Computed values

DFT-PBE predicts that RuFe (space group Cmmm, #65) (16 GPa) has a lattice parameter a of 2.793 Å, a lattice constant b of 4.270 Å, a c-axis length of 4.147 Å, a density ρ of 10.54 g/cm³, a mean nearest-neighbour (NN) spacing of 2.500 Å and a minimum distance from Fe to its nearest neighbors of 2.500 Å.

rev-vdW-DF2 predicts that SnGeSSe (space group P21/m, #11) ((001) in-plane biaxial strain of -0.5%) has a lattice parameter a of 4.273 Å, a lattice constant b of 3.962 Å, a c-axis length of 11.30 Å, a density ρ of 5.249 g/cm³, a mean nearest-neighbour (NN) spacing of 2.559 Å and a minimum distance from Ge to its nearest neighbors of 2.453 Å.